Computed values

formula & system & method & remark & result \\
\hline
Sr-substituted m-phase HfO$_{2}$ (P21/c) with a Sr cation fraction of 9.38% and a compensating O-vacancy fraction of 4.69% & zero stress, one Hf$_{29}$Sr$_{3}$O$_{61}$ special quasirandom structure (SQS) & r²SCAN & not checked against measurements & computed band gap (counting any defect levels) 4.14 eV \\
antipolar orthorhombic (Pbca) ZrO2 with Ce on 12.5% of the cation sites, with the dopants filling adjacent cation planes in turn, normal to the polar phase's c axis & unstrained Zr$_{28}$Ce$_{4}$O$_{64}$ supercell & HSE06 on r²SCAN+rVV10 geometries & not checked against measurements & computed band gap (counting any defect levels) 3.98 eV \\
tetragonal (P42/nmc) Hf0.5Zr0.5O2 with Sc on 6.25% of the cation sites and F on 3.12% of the anion sites & stress-free, one quasi-random Hf15Zr15Sc2O62F2 cell & HSE06 on r²SCAN+rVV10 geometries & not checked against measurements & computed band gap (counting any defect levels) 5.94 eV \\
layered hexagonal (held flat) GaN with Sc on 8.33% of the cation sites & clamped to the wurtzite phase's (0001) plane at +3% biaxial strain, one quasi-random Ga44Sc4N48 cell & GGA-PBEsol & the same calculation in HSE06 missed its lab check & computed band gap (counting any defect levels) 1.57 eV \\
(111) superlattice composed of the perovskites SrTiO$_{3}$ and CaHfO$_{3}$ & 2 and 2 cation planes in turn, stress-free, space group R3 & DD-PBE0 on r²SCAN+rVV10 geometries & not checked against measurements & computed band gap 4.90 eV \\
HfO$_{2}$ in the polar orthorhombic Pca2_1 phase & (111) thin film, -3% biaxial misfit strain, collective polarization reversal with O²⁻ moving across the cation layers, via space group Pbcm & HSE06 on r²SCAN+rVV10 geometries & - & computed band gap (at the transition state) 6.07 eV \\
TiO$_{2}$ in the α-PbO$_{2}$ structure with 2 Ti replaced by Al and 1 oxygen vacancy in a cell of 8 formula units & space group P1, fully optimized lattice, most stable atomic arrangement found & HSE06 on r²SCAN+rVV10 geometries & not checked against measurements; a lower form of the α-PbO2-type cell exists; the α-PbO2-type cell's phonons weren't tested & computed band gap 4.22 eV \\
perovskite CaTiO$_{3}$ with 6 Ti replaced by Hf in a supercell of 8 formula units & space group P1, single quasi-random configuration, relaxed stress-free cell & HSE06 on r²SCAN+rVV10 geometries & not checked against measurements & computed band gap 4.85 eV \\